formula  space group  system  theory  remark  result
Y3Rh2Si3  Cmcm, no. 63  dilute P impurity  r2SCAN  it replaces Si; with a chemical potential of -1.31 eV for the replaced atom  heat of solution from its element -2.51 eV
BaAu3Ge  P4/nmm  (001) surface, ending in half a plane of Ba over Au  r2SCAN  -  tensile surface stress averaged over directions 0.1 N/m
Sr2InNbO6  P21/c  Nb on In's site  r2SCAN with HSE06 band edges  further charges may be stable  unpaired electrons (charge +2) 0.00; unpaired electrons (charge +1) 1; unpaired electrons (charge 0) 2; unpaired electrons (charge -1) 3
polar orthorhombic hafnia  Pca21, no. 29  pair made of substitutional Al on the Hf site and substitutional Sr on the Hf site  HSE06  -  binding energy (positive if they attract) (Al_Hf(-1) + Sr_Hf(-2) → Al_Hf–Sr_Hf(-3)) 0.10 eV
hexagonal BaTiO3  P63/mmc  Ba vacancy, site 4f at 1/3 2/3 0.1, in the growth that favours it most  r2SCAN with HSE06 band edges  The perfect crystal gains by a distortion that a defect or a carrier set off in another calculation, so it is probably unstable at 0 K, and these numbers are for the undistorted form  formation energy with Fermi level in mid gap 1.46 eV
w-aluminum nitride  -  pair made of substitutional S on the N site and substitutional Y on the Al site  r2SCAN  -  transition level above valence band (+1/0) 4.47 eV
Sr2CaP4  Fdd2, no. 43  neutral P vacancy, P-rich growth, Wyckoff site 16b at x = 0.08, y = 0.5, z = 0.49  r2SCAN+rVV10  -  unrelaxed formation energy 2.01 eV; change of net moment 1 μB
(10-1) Sr3Al2Bi4 surface  C2/c, no. 15  outermost layer AlBi, subsurface Sr  r2SCAN+rVV10  -  outer atoms move out from slab middle (Bi) -0.24 Å; outer atoms move out from slab middle (Al) -1.42 Å